Formula; Space group; Case; Theory; Remark; Result
zinc-blende GaP; -; palladium dopant on a gallium site, overall spin moment 3 μB when the defect charge is 0, 2 μB when it is -1; HISS; "the spin is unsure; from an extrapolated curve; such barriers missed their lab check, and real ones can be far lower"; classical barrier to hole trapping by the defect in charge state -1, from configuration-coordinate curves 0.61 eV
amorphous indium-zinc oxide (1:1 In:Zn); -; "O atom (of a hydroxyl; neighbours In at 2.19 Å (which has 6 O), In at 2.22 Å (6 O); H at 0.974 Å; 0.97 Å from the defect) at interstitial H (charge -1; as a hydroxyl; nearest metals Zn at 2.6 Å, Zn at 2.6 Å, In at 2.7 Å, In at 2.7 Å and Zn at 3.0 Å)"; DFT-r2SCAN; "such values missed their lab check; a learned potential made the glass; it may ionize in a larger cell; metals trap two of the electrons, and in HSE06 such forms are almost never as stable as charge +1; includes a lasting rearrangement of the glass"; "¹⁷O NMR quadrupolar coupling parameter C_Q 6.79 MHz; electric field gradient asymmetry parameter 0.64"
Ti(CH3)Cl3 adsorbate on Al3Ti(110), Al-terminated; -; -; optB88-vdW//rev-vdW-DF2; the same calculation in rev-vdW-DF2 missed its lab check; "adsorbate binding energy (negative = attractive) -2.25 eV; formation energy referenced to solid Ti and gas-phase CH4, HCl and H2 -5.42 eV"
sapphire (Al2O3); -; gallium dopant on an aluminum site paired with a magnesium dopant on an aluminum site, charge +2, spin 3/2, about C1 symmetry, nucleus: Mg with 6 O at 1.89 to 2.22 Å, part of the defect, 3.25 Å from the atom with the most spin; DD-PBE0 on HSE06 geometries; the isotropic part lacks core polarization; "²⁵Mg Fermi contact term a_iso 0.09 MHz; b(²⁵Mg) = (A∥ − a)/2 -0.08 MHz"
Ge-I; -; silicon on a lattice site paired with a lithium interstitial, at the measured lattice, charge +1, C2v symmetry, local vibrational mode: the highest of 6, shared by the defect's Si and Li; DFT-PBEsol; -; vibrational wavenumber in the harmonic approximation using a cell with 64 sites and a single k point 383 cm^-1
diamond cubic Si; #227; nitrogen on a lattice site paired with an oxygen interstitial, overall spin moment 1 μB when the defect charge is 0, 0 μB when it is -1; r²SCAN + one-dimensional multiphonon theory with HSE06 coupling; such values missed their lab check badly, and real capture can be far faster; direct nonradiative multiphonon electron capture cross section at T = 300 K, initial charge state 0 6.1e-15 cm²
bare (110) facet of In0.5Ga0.5As; -; "etch step *GaBr2 + Br2(g) → *GaBr2-Br + Br (on 1 As), where Br is shared with In (Br2 splitting its Br-Br bond; once the site has reacted with 2 Br2), 1.46 nm² supercell"; r²SCAN+rVV10; "the alloy is an ordered stand-in; the reference surface relaxed to a lower form; the saddle covers only a later part of the step"; "interatomic Ga-Br distance in the activated complex (bond made by the reaction) 3.10 Å; Br-Br distance at the transition state, a bond that the reaction breaks 3.59 Å; lower bound on the imaginary frequency of the transition state 81 cm^-1"
CHNH2(ads) → NH2(ads) + CH(ads) on mixed-terminated (Al/Ru) RuAl(110); -; -; r²SCAN+rVV10//rev-vdW-DF2; "the same calculation in rev-vdW-DF2 missed its lab check; the slab's lower magnetic state isn't used"; activation energy from the adsorbed reactant 0.42 eV
ZrB2; #191; Sn solute, chemical-potential range limited by precipitation of the pure elements or by vacancies forming spontaneously, without other compounds as competing phases; RPBE on r²SCAN geometries; "not checked against measurements; may not be converged with the cell's size; this route is in doubt"; "activation energy for interstitial diffusion at equilibrium under Zr-rich conditions, referenced to the most stable site 9.80 eV; activation energy for interstitial diffusion at equilibrium under B-rich conditions, referenced to the most stable site 11.76 eV"
hydroxylated (-111)-oriented monoclinic HfO2 surface with 2.3 × 10¹⁴ terminal and 2.3 × 10¹⁴ bridging OH per cm²; -; band of the bend of OH bonded to Hf (one mode per cell) at the reacting site before the step O-H* + AlEt3 → O-AlEt2* + C2H6, 1.3 nm² surface cell; DFT-PBEsol; such values missed their lab check in r2SCAN+rVV10; ω_harm 686 cm^-1
amorphous HfAl2O5; -; one H2 molecule, at one cell's lowest site, centred 2.39 Å from the nearest atom of the undisturbed glass, closest contact H to O 2.16 Å, at rest; r²SCAN+rVV10; "a learned potential made the glass; for the intact gas, which may also react with the glass"; "q_Bader(molecule) -0.01 e; bond length of the molecule 0.748 Å; maximum displacement d_max of any glass atom 0.12 Å; ΔE_strain of the amorphous host 0.05 eV"
Cl-transfer step Al(CH3CH(CH2)CH3)2* + CuCl* → Al(CH3CH(CH2)CH3)2Cl* + Cu* on Al/Cu-terminated η2-CuAl(001) (b < c < a axis setting); -; -; optB88-vdW//rev-vdW-DF2; the same calculation in rev-vdW-DF2 missed its lab check; activation energy E_a (reference: reactants adsorbed separately) 0.29 eV